Simulation summary

Pt2Au4Al [I4/mmm] by DFT-r2SCAN => volumetric mass density 17.59 g/cm3, formation energy with respect to competing phases 12 meV per atom, cohesive energy of the solid 4.44 eV per atom, Fermi-level density of states 0.25 per eV per atom
AlSnPO6 [P312, No. 149] by DFT-r2SCAN => volumetric mass density 5.47 g/cm3, formation energy with respect to competing phases 194 meV per atom, cohesive energy of the solid 5.37 eV per atom